Computed values

PET-OMat-S (machine-learned potential) gives NiZnTa (P63/mmc) a lowest q = 0 optical phonon frequency ν_opt (minus sign if imaginary) of 61.99 cm⁻¹.
MACE-MPA-0 (machine-learned potential) predicts that AlCuNiZr (F-43m) ((001) in-plane biaxial strain of +1.5%) has an energy relative to the unstrained structure of 3.286 meV/atom and an average in-plane normal stress (+ tensile, − compressive) of 2.400 GPa.
r2SCAN gives YScAu2Ga2 (C2/m) a mean atomic volume of 19.5 Å³ per atom.
PET-MAD-S 1.6 (machine-learned potential) predicts that HgCaF4 (P4/nmm) (superlattice, 2/2 stacking) has a mean atomic volume of 13.9 Å³ per atom.
HSE06 predicts that TiHf3CN2 (I4mm) has a computed bandgap energy of 0.00 eV.
PBEsol predicts that MgRbP (P4/nmm) has a lowest q = 0 optical phonon frequency ν_opt (minus sign if imaginary) of 73.87 cm⁻¹, a relative permittivity εr (electronic contribution, averaged over directions) of 6.303 and a polarization-averaged long-wavelength refractive index of 2.511.
r2SCAN gives ordered Ge0.5Si0.5O2 (I41md) (ε_[110] = -2%, uniaxial) an average transverse strain of 0.602 %.
PBEsol gives CuPt2W (P4/mmm) ((100) in-plane biaxial strain of +0.75%) a mean atomic volume of 14.3 Å³ per atom.